Computed values

Al at the Σ5 (210)[001] symmetric tilt grain boundary in fcc Cu, substituting for Cu, 3.5 solute atoms per nm² by DFT-r2SCAN -> shortest Al-Cu distance 2.63 Å, Bader charge of the Al solute 1.41 e, expansion normal to the boundary, relative to the clean one 0.11 Å